Simulation summary

ordered SnS₁.₇₅Se₀.₂₅ [R3m], at 4.5 GPa | sX-LDA | calculated minimum direct band gap: 1.277 eV
AgCuS₄O₁₀ [P1̄], in the unit cell of CuAgSe₄O₁₀ | HISS | calculated minimum direct band gap: 1.673 eV | maximum local spin moment: 0.754 μ_B
ordered GeSe₀.₅Te₀.₅ [R3m], uniaxial ε_[11̄00] = +3%, ε⊥ = 0 | hybrid DFT (HSE06) | calculated minimum direct band gap: 1.481 eV
CsRb3Se2 [P-4m2] | hybrid DFT (HSE06) | calculated minimum direct band gap: 2.623 eV
TaLuS₄ [C2/c], uniaxially strained by +0.5% along [001] | hybrid DFT (HSE06) | calculated minimum direct band gap: 1.405 eV | strain energy: 0.221 meV atom⁻¹ | stress along the uniaxial loading direction (positive for tension): 0.672 GPa
Al₂Cd₂ZnSe₆ [P1] | HISS | calculated minimum direct band gap: 2.928 eV
alpha-mercury(II) sulfide, uniaxial ε_[0001] = +1.5%, ε⊥ = 0 | r²SCAN+D3(BJ) | calculated minimum direct band gap: 1.762 eV; vs lab value: unstrained HgS (P3121): band gap = 2.0 eV (red form)
CaHfF6 [Fm-3m] | PBEsol0+SOC | calculated minimum direct band gap: 10.35 eV
hafnium(IV) silicate (HfSiO₄) [I4₁/amd], uniaxially strained by -2% along [110] | TASK | calculated minimum direct band gap: 7.136 eV
Pd₂ZrO₆ [P3̄1m], uniaxial ε_[11̄00] = +1%, ε⊥ = 0 | hybrid DFT (HSE06) | calculated minimum direct band gap: 2.692 eV
B₃P₂Sb [Imm2] | DD-r²SCANH | calculated minimum direct band gap: 1.441 eV
PbSrBa₂Se₄ [P2/m], (001) biaxial strain, ε = +2.25% | B3PW91 | calculated minimum direct band gap: 3.298 eV
MgCd3S2Se2 [R3m], at 4.5 GPa | PBEsol+D3(BJ) | calculated minimum direct band gap: 0.856 eV
zinc aluminate spinel | MN15-L | calculated minimum direct band gap: 4.795 eV
rhombohedral BaTiO3 [R3m] | GW (G0W0@PBE) | calculated minimum direct band gap: 4.064 eV; vs lab value: BaTiO3 (tetragonal, P4mm): smallest direct gap = 3.13 eV (single crystal, 298 K, from k^2 extrapolation, optical absorption edge)
KRbHgTe [F-43m] | B3LYP | calculated minimum direct band gap: 2.800 eV | median energy of optical transitions: 4.022 eV